Simulation summary

Cd₅Se₂Te₃ [R3m] was studied in MACE-MPA-0+D3(BJ) (machine-learned potential), where its lowest optical phonon at the zone centre (negative if imaginary) equals 17.51 cm⁻¹.
GaBaSi [P6̄m2] (on the lattice of BaCuSi) was studied in r2SCAN meta-GGA, where its calculated band gap equals 0.00 eV.
Within DFT (PBEsol), AuMoZr₂ [Fm3̄m] (+3% biaxial strain in the (001) plane, other dimensions held) (remark: without LO-TO splitting) is found to have a highest zone-center phonon frequency of 183 cm-1.
Within HSE03, AuRhNb₆ [Pm3̄] (remark: without LO-TO splitting) is found to have a highest zone-center phonon frequency of 282 cm-1.